crystal  space group  functional  atomic volume [Å3/atom]
BaLaH5  I41md  r2SCAN meta-GGA  14.5
monoclinic BaHg3Bi2  C2/m  r2SCAN+rVV10  31.0